Computed values

Compound & System & Theory & Remark & Result \\
\hline
α-cristobalite SiO2(101) with 2.4 OSiMe3 and 2.4 OH per nm² & surface Si atom (bonded to O and 2 C, and to F of the adsorbate; 1.4 Å below the adsorbate-free surface's top heavy atom; one of 2 alike) beside reacted ClF3 (split into CH3Cl (with CH3 from the slab, with no bond to the surface), CH3F (with CH3 from the slab, with no bond to the surface) and 2 × F (on Si)), coverage 0.61 per nm² & r2SCAN+rVV10 & one of several forms of this termination; other products may be lower & bond length Si-O 1.65 Å; shortest bond length Si-C 1.84 Å; longest bond length Si-C 1.85 Å; bond length Si-F (to the adsorbate) 1.61 Å \\
amorphous InGaZnO4 of low density (4.75 g/cm³) & O atom (bonded to 2 In and 1 Zn at 1.92 to 2.06 Å), defect-free, quenched sample 1 & r2SCAN & such values missed their lab check; a learned potential made the glass & quadrupole coupling C_Q of ¹⁷O 4.93 MHz; field-gradient asymmetry η 0.27 \\